Relaxed structures from a DFT study of an O vacancy near the interface of HfO2/SiO2 on Si(001)

They can include metastable forms and reference structures, such as a clean host or a free molecule. Learned potentials proposed many of the starting structures, and made any amorphous part.

A periodic cell (H8Hf66O259Si244, charge +1, net moment 1 μB), relaxed in HSE06:
577
Lattice="10.8885 10.8885 0 -10.8885 10.8885 0 1.0762 -0.3654 37.9438" pbc="T T T"
O -8.036 13.605 0.137
O 2.853 13.604 0.142
O -2.563 8.1 0.196
O -2.568 18.987 0.204
Si -1.425 9.256 0.265
Si -6.858 14.726 0.286
Si 4.029 14.729 0.289
Si -1.428 20.142 0.27
Si 1.593 1.721 0.415
Si 2.007 7.045 0.377
Si -6.783 9.381 0.425
Si 4.105 9.379 0.425
Si 1.595 12.608 0.422
Si 2.007 17.936 0.38
Si -3.681 6.963 0.497
Si -3.686 17.85 0.504
Si -1.709 3.567 0.617
Si -3.385 12.667 0.56
Si 7.508 12.68 0.583
Si -1.714 14.449 0.61
Si 0.246 8.141 1.547
Si 0.244 19.028 1.55
Si -8.061 10.935 1.617
Si 2.83 10.934 1.62
Si 3.028 5.45 1.715
Si -5.252 8.185 1.742
Si 5.635 8.186 1.747
Si -2.409 10.895 1.71
Si 8.481 10.895 1.715
Si -5.215 13.654 1.651
Si 5.671 13.663 1.661
Si 3.026 16.34 1.718
Si -2.575 5.379 1.801
Si -2.576 16.261 1.8
Si 0.103 2.756 1.851
Si 0.1 13.645 1.851
Si -1.1 6.788 2.994
Si -9.36 9.528 2.996
Si 1.529 9.528 2.996
Si -3.855 9.563 3.042
Si 7.033 9.564 3.046
Si -6.618 12.258 2.973
Si 4.271 12.26 2.977
Si -1.101 17.672 2.994
Si 1.561 4.151 3.064
Si -6.544 6.793 3.122
Si 4.342 6.792 3.122
Si 1.558 15.04 3.065
Si -1.103 1.285 3.187
Si -3.964 4.102 3.156
Si -1.106 12.173 3.184
Si -3.965 14.983 3.151
Si -2.538 2.702 4.429
Si 0.215 5.483 4.435
Si -7.975 8.185 4.378
Si -2.482 8.159 4.365
Si 2.913 8.184 4.379
Si -5.258 10.909 4.377
Si 5.631 10.91 4.38
Si -7.958 13.622 4.371
Si -2.539 13.588 4.429
Si 2.928 13.622 4.372
Si 0.214 16.371 4.437
Si -2.482 19.046 4.365
Si -5.244 5.462 4.532
Si -10.631 10.831 4.49
Si 0.256 10.831 4.489
Si -5.244 16.347 4.528
Si -1.155 4.086 5.764
Si 4.253 4.076 5.795
Si -3.83 6.831 5.796
Si 1.569 6.84 5.772
Si -6.602 9.538 5.752
Si -1.151 9.492 5.787
Si 4.286 9.538 5.753
Si -3.907 12.246 5.771
Si 6.983 12.248 5.772
Si -9.281 12.255 5.779
Si 1.606 12.255 5.779
Si -1.156 14.973 5.764
Si 4.252 14.965 5.795
Si -3.83 17.717 5.795
Si 1.57 17.729 5.772
Si -1.151 20.38 5.787
Si 0.215 2.725 7.122
Si 2.912 5.468 7.126
Si -5.225 8.188 7.128
Si 5.663 8.187 7.127
Si -2.524 10.882 7.104
Si 8.365 10.882 7.103
Si -5.249 13.613 7.13
Si 0.214 13.613 7.122
Si 5.639 13.614 7.13
Si 2.911 16.357 7.126
Si -2.494 5.445 7.154
Si 0.208 8.155 7.155
Si -7.934 10.903 7.151
Si 2.953 10.903 7.15
Si -2.494 16.333 7.154
Si 0.209 19.043 7.156
Si -1.17 1.359 8.462
Si -3.887 4.08 8.486
Si 1.562 4.112 8.479
Si -6.592 6.807 8.479
Si -1.143 6.804 8.526
Si 4.296 6.807 8.479
Si -9.315 9.526 8.487
Si -3.86 9.545 8.491
Si 1.573 9.527 8.487
Si 7.029 9.544 8.49
Si -1.171 12.248 8.463
Si -6.572 12.264 8.513
Si 4.316 12.265 8.512
Si -3.888 14.968 8.486
Si 1.562 15.001 8.479
Si -1.143 17.692 8.525
Si 2.956 2.783 9.825
Si -5.238 5.445 9.848
Si 5.65 5.445 9.849
Si -7.934 8.179 9.846
Si 2.955 8.18 9.846
Si 0.171 10.867 9.815
Si 11.06 10.867 9.815
Si -2.538 13.595 9.842
Si 8.351 13.594 9.841
Si 2.955 13.672 9.825
Si 0.214 5.441 9.874
Si -2.519 8.176 9.866
Si 8.369 8.176 9.865
Si -5.191 10.911 9.859
Si 5.697 10.911 9.857
Si 0.213 16.329 9.874
Si 1.565 1.377 11.058
Si 1.564 12.266 11.059
Si -1.2 4.083 11.181
Si -3.899 6.816 11.205
Si 1.589 6.821 11.205
Si 6.99 6.817 11.205
Si -6.53 9.532 11.185
Si 4.358 9.534 11.185
Si 9.709 9.538 11.25
Si -1.201 14.973 11.183
Si 1.589 17.709 11.205
Si 4.318 4.105 11.258
Si -1.18 9.539 11.251
Si -3.858 12.247 11.274
Si 7.03 12.247 11.273
Si 4.318 14.994 11.257
Si 0.179 2.654 12.416
Si -7.918 10.973 12.386
Si 2.97 10.975 12.388
Si 0.177 13.543 12.417
Si -2.547 5.464 12.555
Si 2.97 5.519 12.592
Si -5.203 8.18 12.62
Si 0.225 8.176 12.563
Si 5.686 8.182 12.619
Si -5.208 13.62 12.643
Si 5.68 13.62 12.643
Si -2.548 16.354 12.558
Si 2.97 16.407 12.593
Si 0.223 19.064 12.564
Si -2.553 10.851 12.684
Si 8.335 10.851 12.683
Si 1.535 4.044 13.689
Si -9.217 9.606 13.73
Si 1.671 9.608 13.732
Si 1.533 14.934 13.689
Si -1.154 6.818 13.909
Si -6.606 12.203 13.911
Si -1.097 12.213 13.912
Si 4.282 12.206 13.912
Si 9.792 12.213 13.909
Si -1.156 17.708 13.913
Si -6.632 6.923 14.038
Si 4.256 6.926 14.035
Si -3.874 15.016 14.008
Si 7.017 15.014 14.006
Si -3.879 9.481 14.135
Si 7.009 9.482 14.135
Si 2.626 2.521 15.048
Si 0.048 5.182 15.045
Si 2.625 13.414 15.049
Si 0.047 16.071 15.046
Si 0.568 0.19 15.146
Si 0.569 11.081 15.149
Si -2.157 2.973 15.165
Si -7.603 8.781 15.203
Si 3.286 8.783 15.203
Si -5.785 10.405 15.213
Si 5.103 10.407 15.213
Si -2.159 13.863 15.165
Si -5.024 5.771 15.3
Si 5.861 5.774 15.299
Si -2.64 7.848 15.445
Si 8.246 7.85 15.451
O 1.568 1.4 15.589
O 1.569 12.292 15.591
O -1.045 4.088 15.652
O -1.045 14.977 15.652
O -3.818 6.769 15.757
O 7.068 6.77 15.758
H 0.831 5.806 16.133
H 0.83 16.694 16.136
O 3.054 3.332 16.391
O 3.05 14.23 16.391
O -2.713 13.098 16.501
O 8.177 13.095 16.5
O 0.331 10.264 16.555
H -5.507 10.833 16.614
H 5.382 10.834 16.614
O 0.327 21.15 16.552
O 5.13 5.411 16.711
O 2.511 8.672 16.678
O 5.143 16.292 16.716
O 2.507 19.558 16.677
O -1.966 8.106 16.934
O -1.973 18.997 16.941
Si 1.305 9.379 17.521
Si 1.3 20.266 17.519
Si 2.591 3.398 17.934
Si 2.59 14.291 17.936
O -4.411 14.446 17.904
O 6.473 14.425 17.913
O -0.839 5.938 17.99
Si -3.02 13.627 17.993
Si 7.871 13.615 17.994
O -0.843 16.831 17.991
O 1.072 3.999 18.066
Si 5.316 4.657 18.113
O 1.074 14.896 18.076
Si 5.321 15.535 18.117
Si -1.083 7.528 18.173
O 0.353 8.267 18.21
Si -1.089 18.42 18.181
O 0.348 19.158 18.211
O -1.666 3.503 18.484
O -1.662 14.393 18.482
O 3.827 4.222 18.616
Si -0.381 4.513 18.626
O -8.222 12.809 18.561
O 2.669 12.81 18.555
O 3.829 15.111 18.62
Si -0.383 15.408 18.632
O -8.914 10.276 18.687
O 1.978 10.276 18.691
O -3.407 12.414 18.964
O 7.496 12.396 18.963
O -4.938 5.563 19.302
O 5.939 5.577 19.297
Si -8.823 11.667 19.508
Si 2.067 11.672 19.506
O -1.855 7.774 19.614
O -1.855 18.666 19.624
O 0.561 1.281 19.887
O 0.561 12.175 19.875
O -4.22 10.108 19.974
O 6.671 10.098 19.982
O -0.167 4.742 20.204
Si -3.351 11.466 20.25
O -0.176 15.642 20.21
Si 7.539 11.456 20.256
O -1.762 11.165 20.463
O 9.127 11.158 20.484
Si -4.51 5.194 20.815
Si -4.515 16.092 20.81
O -7.959 11.505 20.861
O 2.925 11.522 20.864
Si -0.49 11.94 21.047
Si -0.489 1.048 21.062
O -3.066 4.565 21.135
O -3.074 15.445 21.108
Si -1.685 8.003 21.209
Si -1.687 18.897 21.22
Hf -4.888 8.822 21.281
Hf 5.998 8.813 21.291
O -4.54 6.668 21.52
O 6.363 6.678 21.509
O -5.621 15.071 21.451
O 5.285 15.059 21.468
O -0.544 8.974 21.628
O -3.819 12.128 21.639
O 7.06 12.126 21.639
O -0.528 19.849 21.637
O 3.24 5.789 21.676
O 3.271 16.68 21.701
Hf -1.152 4.488 21.819
Hf -1.173 15.382 21.819
O -0.843 2.433 21.911
O -6.716 8.26 21.941
O 4.154 8.258 21.914
O -0.847 13.324 21.896
O -3.044 8.557 22.021
O 7.849 8.573 22.035
O -1.564 6.591 22.055
O -1.574 17.483 22.069
O 2.835 3.179 22.184
Si 3.874 4.398 22.201
O 1.556 7.742 22.15
O 2.853 14.083 22.212
Si 3.902 15.29 22.23
O 1.574 18.617 22.175
O 0.179 0.302 22.34
O 0.177 11.196 22.327
Si 3.01 7.215 22.38
Si 3.031 18.104 22.405
O -5.44 10.266 22.584
O 5.418 10.276 22.58
Hf -7.764 11.953 22.769
Hf 3.123 11.955 22.775
Hf 0.692 9.26 23.132
Hf 0.707 20.148 23.141
O 0.391 4.848 23.17
O 0.39 15.721 23.16
Hf -3.31 6.632 23.295
O -8.282 9.99 23.294
O 2.591 9.991 23.291
Hf -3.314 17.542 23.323
Hf -4.304 11.764 23.524
Hf 6.57 11.76 23.522
O -6.005 12.837 23.577
O 4.882 12.844 23.589
O 1.585 1.847 23.74
O 1.585 12.743 23.735
O -4.423 15.922 23.835
O 3.829 4.626 23.858
O -4.406 5.027 23.885
Hf -0.45 12.475 23.929
O 3.865 15.527 23.886
Hf -0.449 1.559 23.953
O -2.028 4.881 23.955
O -2.482 12.906 24.006
O 8.405 12.883 24.013
O -2.036 15.782 23.955
O 3.333 7.228 24.054
O -4.978 7.613 24.107
O 5.873 7.628 24.058
Hf -6.431 9.22 24.135
Hf 4.439 9.21 24.118
O 3.363 18.123 24.079
Hf 1.84 3.85 24.189
Hf 1.848 14.753 24.188
O -2.153 7.466 24.75
O 0.558 7.827 24.661
O 10.641 10.629 24.741
O -0.254 10.653 24.723
Hf -0.465 16.947 24.739
O 0.58 18.741 24.676
Hf -0.476 6.031 24.764
O -2.165 18.347 24.786
O -4.664 10.182 24.907
O 6.204 10.182 24.9
Hf 5.034 5.94 24.998
Hf -3.39 14.528 25.021
Hf 7.523 14.503 25.029
Hf 5.059 16.839 25.033
O -7.173 11.237 25.088
O 3.694 11.254 25.088
O 0.103 3.086 25.266
O 0.119 13.988 25.261
O 1.342 5.49 25.506
O -4.313 12.593 25.532
O 6.567 12.597 25.538
O 1.38 16.4 25.476
Hf -6.352 13.095 25.708
Hf 4.527 13.076 25.724
O 2.711 3.025 25.901
O 2.721 13.927 25.909
O -5.31 14.92 25.937
Hf 2.139 7.334 26.012
O -7.169 8.796 26.044
O 3.668 8.802 26.021
O 5.61 14.931 25.992
Hf 2.162 18.231 26.023
O 6.685 6.298 26.339
O 3.74 6.051 26.514
O -4.137 6.295 26.475
O -2.271 9.819 26.509
O 8.608 9.776 26.523
O 3.772 16.941 26.543
O -1.108 16.912 26.616
O -1.199 6.023 26.657
Hf -2.6 7.671 26.704
Hf 8.298 7.595 26.785
Hf 10.528 10.438 26.797
Hf -0.359 10.519 26.773
Hf -4.077 10.69 26.769
Hf 6.827 10.656 26.753
O 1.456 0.786 26.862
O -2.888 3.763 26.931
O 1.201 9.12 26.885
Hf -7.865 10.487 26.926
Hf 3.005 10.483 26.924
O 1.456 11.693 26.861
O -2.911 14.677 26.921
O 1.286 20.026 26.887
O -0.957 12.413 27.047
O 9.924 12.356 27.052
Hf 0.939 2.719 27.164
Hf 0.932 13.643 27.161
O -6.175 11.798 27.353
O 4.691 11.761 27.355
O -4.364 8.847 27.563
O 6.487 8.854 27.575
Hf 6.44 15.687 27.893
Hf -4.39 15.834 27.902
O -0.914 18.843 28.033
O 1.909 6.919 28.061
O 1.966 17.824 28.092
O -0.498 3.925 28.203
O -1.105 7.862 28.167
O 7.257 12.032 28.2
O -3.619 12.064 28.191
O -0.501 14.839 28.21
O 2.237 3.795 28.325
O 2.225 14.718 28.335
Hf -2.019 13.434 28.397
Hf 8.874 13.385 28.398
Hf 3.355 5.488 28.499
O 4.878 14.5 28.457
O -5.985 14.586 28.469
Hf 3.366 16.384 28.52
O -2.878 17.092 28.55
Hf -0.919 5.831 28.785
O 5.197 6.416 28.85
Hf -0.946 16.773 28.763
O -5.604 6.345 28.866
O -8.119 9.741 28.894
O 2.738 9.71 28.869
O -0.313 10.326 28.854
O 10.62 10.348 28.875
Hf 0.77 8.511 28.969
Hf 0.827 19.418 28.994
Hf 5.569 12.695 29.238
Hf -5.292 12.805 29.206
O 0.909 1.881 29.362
Hf -5.129 8.33 29.382
Hf 5.75 8.344 29.399
O 0.912 12.769 29.352
O -3.597 14.384 29.422
O 7.294 14.395 29.41
O -5.464 10.48 29.649
O 5.374 10.506 29.68
O -7.155 12.407 29.893
O 3.687 12.38 29.896
O 0.206 6.899 30.104
O 0.18 17.831 30.116
Hf 2.35 2.976 30.208
Hf 2.344 13.871 30.207
O -3.511 8.097 30.341
O -1.621 12.779 30.272
O 9.257 12.786 30.286
O 2.898 5.106 30.382
O 7.356 8.222 30.387
O 2.919 16.002 30.397
Hf -7.253 10.382 30.532
Hf 3.552 10.355 30.536
Hf -0.021 11.383 30.572
Hf 10.894 11.379 30.6
O -1.363 4.686 30.743
O -1.359 15.553 30.759
O -6.471 8.476 30.886
O 4.394 8.492 30.899
O 0.887 9.35 30.859
O 0.872 20.255 30.899
O -5.049 13.408 31.244
O 5.836 13.375 31.244
Hf -2.971 14.14 31.418
Hf 7.912 14.128 31.419
O 1.94 0.853 31.601
O 1.044 3.701 31.649
O 1.914 11.724 31.607
O 1.052 14.587 31.655
Si -3.167 8.369 31.906
Si -0.319 4.512 31.963
Si 7.701 8.406 31.953
Si -0.317 15.391 31.972
O 3.489 3.38 32.075
O -3.825 4.919 32.095
O 3.492 14.265 32.067
O -3.821 15.818 32.105
O -1.701 7.827 32.158
Hf 0.288 7.867 32.157
O -3.408 9.926 32.24
O -1.73 18.726 32.195
Hf 0.259 18.753 32.157
O 2.397 7.213 32.264
O 7.461 9.95 32.334
O -1.018 10.98 32.264
O 9.867 10.999 32.281
O 2.392 18.1 32.262
Hf 2.511 5.188 32.47
Si -6.072 13.487 32.516
Si 4.81 13.472 32.519
Hf 2.508 16.074 32.477
O 0.345 5.818 32.622
O -3.094 12.572 32.602
O 7.794 12.59 32.635
O 0.346 16.7 32.626
O -7.68 9.839 32.685
O 3.174 9.83 32.7
O -4.366 7.582 32.752
O 6.493 7.592 32.77
Si -2.497 11.114 32.898
Si 8.401 11.136 32.94
O -6.64 11.996 32.855
O 4.226 11.99 32.867
O 4.722 5.952 32.953
Hf -6.841 7.95 32.969
Hf 4.057 7.955 32.975
Si -8.152 11.359 32.99
Si 2.714 11.355 33
O 4.731 16.846 32.958
O -1.136 3.6 33.063
Si -4.511 5.939 33.108
Si 6.369 5.941 33.115
O -1.125 14.474 33.074
O 0.28 8.718 33.933
O -5.467 14.186 33.853
O 5.416 14.178 33.852
O 0.277 19.601 33.941
O 1.918 0.772 34.308
O 1.901 11.663 34.318
O 2.435 5.214 34.423
O 2.445 16.101 34.429
O -3.706 5.837 34.517
O -2.673 10.926 34.516
O -3.72 16.732 34.528
O 8.257 10.956 34.558
Si -0.911 3.432 34.732
Si -0.914 14.306 34.739
O 3.414 7.625 34.819
O 3.41 18.516 34.817
O 0.612 2.87 35.066
O 0.613 13.763 35.083
O -1.635 7.454 35.243
O -2.099 13.351 35.228
O 8.782 13.392 35.245
O 3.476 2.518 35.323
O -1.262 4.904 35.281
O 3.475 13.403 35.33
O -1.287 15.77 35.293
O -1.634 18.328 35.252
Si 1.946 1.941 35.447
Si 2.44 6.463 35.448
Si -0.146 8.135 35.372
Si -5.787 13.664 35.383
Si 5.099 13.665 35.386
Si -0.148 19.015 35.377
Si -2.408 6.053 35.486
Si -3.091 12.101 35.548
O -4.7 12.44 35.51
O 6.193 12.449 35.52
Si 1.944 12.829 35.457
Si -2.419 16.934 35.494
Si 2.442 17.352 35.451
Si 7.806 12.13 35.571
O 0.933 6.988 35.718
O 0.932 17.867 35.721
O -0.092 9.212 36.61
O -5.459 14.666 36.623
O 5.424 14.671 36.624
O -0.093 20.093 36.615
O 1.86 1.251 36.905
O 2.86 5.901 36.909
O 1.861 12.135 36.914
O 2.864 16.791 36.911
O -3.025 5.987 36.981
O -2.741 11.66 37.049
O -3.036 16.875 36.989
O 8.15 11.687 37.07
H -0.165 3.618 37.222
H -5.064 9.587 37.155
H 5.827 9.585 37.157
H -0.165 14.508 37.221
O -6.792 7.886 37.894
O 4.098 7.883 37.893
